crystal	system	functional	¹¹B quadrupolar coupling constant CQ [MHz]	Voronoi spin population of the atom [electrons]
hexagonal boron nitride	missing B atom (VB), at the measured lattice, charge -1, spin 1, about D3h symmetry, nucleus: B with 3 N at 1.43 to 1.45 Å, 3.81 Å from the atom with the most spin, mean of 3 alike	r2SCAN on HSE06 geometries	3.72	-0.002